With HSE06, we obtain for CuCd₂GaTe₄ (Pmn2₁) a threshold energy for strong absorption (10 per micrometer) of 2.370 eV, a reflectance R at λ = 589 nm of 27.64 %, a refractive index at a wavelength of 589 nm of 3.183, a refractive index at a wavelength of 193 nm of 1.805 and a 193 nm extinction coefficient of 2.250.